OH adsorbed on dried amorphous SiO2, with strained, exposed Si and 1.4 free OH per nm², coverage 0.69 per nm², intact
functional: r2SCAN+rVV10
remark: one small patch, and a learned potential made the glass; the surface is metastable, as it has a lower form
deformation energy of the surface: 2.93 eV
deformation energy of the adsorbate: 0.01 eV
interaction energy of the deformed adsorbate and surface: -4.89 eV
nonlocal dispersion term of the adsorption energy: -0.08 eV
zero-point energy change on adsorption: 0.17 eV
highest harmonic wavenumber of the adsorbate: 3878 cm-1